DFT results

Calculations on Hg2 S2 Se2 Si1 [P1] with PBEsol yield a bulk modulus B0 of 36 GPa.
Calculations on Be1 Br3 I1 Zn1 [P1] with SevenNet-l3i5+D3(BJ) (machine-learned potential) yield a bulk modulus B0 of 11 GPa.
With PET-OMat-S (machine-learned potential), we obtain for Pt3Te2 [R32] a bulk modulus B0 of 108 GPa.
Calculations on Ca1 Cu1 Ga2 Ni1 [I4̄m2] with SevenNet-l3i5 (machine-learned potential) yield a bulk modulus B0 of 72 GPa.
With PBEsol, we obtain for AgAl5 [P2/m] a bulk modulus B0 of 90 GPa.
Calculations on Ca1 Ce1 La1 Zn1 [I4/mmm] with PBEsol yield a bulk modulus B0 of 26 GPa.
With PET-MAD-S 1.6 (machine-learned potential), we obtain for ordered Mg₀.₅Hg₀.₅S [I4̄2d] a bulk modulus B0 of 56 GPa.
Calculations on W2VB4 [Immm] with PET-OMAD-S (machine-learned potential) yield a bulk modulus B0 of 296 GPa.
With PET-MAD-S 1.6 (machine-learned potential), we obtain for NbVW [P-3m1] a bulk modulus B0 of 167 GPa.
Calculations on HfSn2GeO8 [Cmm2] with PET-OMat-S (machine-learned potential) yield a bulk modulus B0 of 187 GPa.
Calculations on Ba2SrCa7Cd2 [I4mm] with PET-OMat-S (machine-learned potential) yield a bulk modulus B0 of 16 GPa.
Calculations on InGa3Al3N7 [R3m] with PBEsol yield a bulk modulus B0 of 182 GPa.
With PBEsol, we obtain for Al1 In2 P1 Sb2 [Cm] a bulk modulus B0 of 53 GPa.
Calculations on La1 Ni2 P2 [I4/mmm] with PBEsol yield a bulk modulus B0 of 138 GPa.
With PBEsol, we obtain for Ge3 O2 Se4 [P1] a bulk modulus B0 of 28 GPa.
Calculations on Br3 Ca1 Cl1 In1 Tl1 [Cm] with PET-OMAD-S (machine-learned potential) yield a bulk modulus B0 of 11 GPa.
Calculations on Sn3GeS2Se6 [P3m1] with LDA yield a bulk modulus B0 of 39 GPa.
Calculations on Ca1 In1 Se2 [P4/mmm] with LDA yield a bulk modulus B0 of 61 GPa.
With PBEsol, we obtain for Mo1 N2 Si1 [P3m1] a bulk modulus B0 of 276 GPa.
With PBEsol, we obtain for Ga2 S2 Te1 [I4₁md] a bulk modulus B0 of 28 GPa.
Calculations on O2 Pd1 [P3̄m1] with vdW-DF3-opt1 yield a bulk modulus B0 of 80 GPa.
Calculations on As1 Ge1 V1 [I4mm] with HSE06 yield a bulk modulus B0 of 146 GPa.
Calculations on Al4Se3O2 [C2/m] with PBEsol yield a bulk modulus B0 of 78 GPa.
Calculations on Co1 Ga1 Pd1 Ti1 [F4̄3m] with MACE-MPA-0 (machine-learned potential) (remark: doubtful: the cell is unstable against strain in DFT) yield a bulk modulus B0 of 176 GPa.